DFT results

Compound  Symmetry  Functional  Remark  Incompressibility [GPa]
LaTiRh₂Zn  #119  SevenNet-l3i5 (machine-learned potential)  -  126
MgLaSn₂  #123  PBEsol  -  58
CdLaZnIn₂  #107  PBEsol  -  67
BaW₂Se₆  #12  PBEsol  -  40
Ba₂ZrSnO₆  #123  PBEsol  -  158
CaHfF6  Fm-3m  PBEsol  -  62
hR24-tungsten triboride  #166  SevenNet-0 (machine-learned potential)  -  287
SnSiO₄  #13  PBEsol  -  237
MgMn₂Se₂Te  #44  PET-OMat-S (machine-learned potential)  not the ground state  44
Rb₂NaTcO₄  #82  PBEsol  -  36
TiAlSi  #63  PBEsol  -  128
HfSnSe  #129  PET-OMAD-S (machine-learned potential)  -  105
Mg₂NbPd₃  #123  MACE-MPA-0 (machine-learned potential)  -  118
ZrTi2AgN  P4/mmm  LDA  -  185
MoPd₃Se₈  #148  SevenNet-l3i5 (machine-learned potential)  -  87
Y₅ScN₆  #12  PBEsol  -  176